First-principles data

RbK2Cu3P2 [R-3m] was studied in r2SCAN meta-GGA (remark: doubtful), where its electron effective mass equals 0.41 m_0.
Within DFT (PBEsol), In<sub>2</sub>VAsO<sub>8</sub> [#82] (remark: doubtful) is found to have an electron effective mass of 3.10 m_0.
Cd2Zn6SeSTe6 [Cm, No. 8] was studied in DFT (PBEsol), where its electron effective mass equals 0.09 m_0.
Within SCAN+rVV10, Hf<sub>2</sub>CN<sub>4</sub> [#164] (+2% (0001) biaxial strain) is found to have an electron effective mass of 0.94 m_0.
Within r2SCAN+D3(BJ), C<sub>10</sub>H<sub>4</sub>N<sub>2</sub>S<sub>2</sub> [#14] is found to have an electron effective mass of 2.47 m_0.
Within rVV10, rock-salt AlN is found to have an electron effective mass of 0.39 m_0.
Within r2SCAN meta-GGA, K<sub>5</sub>CuP<sub>2</sub> [#166] is found to have an electron effective mass of 0.27 m_0.
Within HSE06+D3(BJ), Sc2S2Se [R-3m] is found to have an electron effective mass of 0.67 m_0.
gamma-Si3N4 [Fd-3m] was studied in HSE06 hybrid DFT, where its electron effective mass equals 0.37 m_0. As measured, Si3N4 (amorphous) has an electron mass of 0.5 m_e (film, approximate value).
Within r2SCAN meta-GGA, MgCd2Zn3Te6 [Cm] is found to have an electron effective mass of 0.12 m_0.
Within rVV10, CH<sub>4</sub>N<sub>2</sub>Se [#18] (pressure: 2 GPa) is found to have an electron effective mass of 1.18 m_0.
CN6O [Pnma] was studied in rev-vdW-DF2 (remark: doubtful), where its electron effective mass equals 3.17 m_0.
CrO [#131] (-0.8% (001) biaxial strain) was studied in r2SCAN meta-GGA, where its electron effective mass equals 0.92 m_0.
Sc<sub>2</sub>AlGaN<sub>4</sub> [#6] (pressure: 5 GPa) was studied in SCAN+rVV10, where its electron effective mass equals 0.32 m_0.
InAlSb<sub>2</sub> [#160] (+2% (0001) biaxial strain) was studied in r2SCAN meta-GGA, where its electron effective mass equals 0.05 m_0.
Cs<sub>2</sub>PdHg<sub>2</sub>Cl<sub>8</sub> [#12] was studied in DFT (PBEsol), where its electron effective mass equals 1.92 m_0.
Within r2SCAN meta-GGA, C<sub>5</sub>FeSe<sub>5</sub> [#15] (-1% (100) biaxial strain) is found to have an electron effective mass of 3.00 m_0.
Within DFT (PBEsol), Rb<sub>2</sub>Ge<sub>2</sub>Se<sub>5</sub> [#14] (in the K<sub>2</sub>Ge<sub>2</sub>Se<sub>5</sub> lattice) is found to have an electron effective mass of 0.36 m_0.
Within GLLB-SC, NaNbWO6 [P-421m] (remark: doubtful) is found to have an electron effective mass of 2.36 m_0.
HgWO4 [I41/a] was studied in BEEF-vdW, where its electron effective mass equals 0.61 m_0.
C<sub>22</sub>H<sub>24</sub>S<sub>2</sub> [#2] was studied in DFT-LDA (remark: doubtful: the result may owe much to the strain of another method's geometry), where its electron effective mass equals 4.20 m_0.
Within HSE06 hybrid DFT, Mg<sub>3</sub>WN<sub>4</sub> [#12] is found to have an electron effective mass of 1.19 m_0.
Within HSE06+D3, CAtN [R3m] (on the lattice of CIN) (remark: doubtful) is found to have an electron effective mass of 0.88 m_0.
Within HSEsol, CsNa2Sb [R-3m] is found to have an electron effective mass of 0.14 m_0.